First-principles data

O-modified Ir(111) (0.25 ML O in fcc threefold hollows, 2×2) with 15.7 F per nm² adsorbed, 1.02 nm² surface cell by r2SCAN+rVV10 (remark: a rebuilt layer, which a real surface needn't reach; from a provisional projection) => mean ICOHP of the intact back bonds to Ir, O before the modification (surface Ir bonded to 1 F of the added atoms) -1.50 eV, mean ICOHP of the intact back bonds to Ir, O after the modification (surface Ir bonded to 1 F of the added atoms) -1.58 eV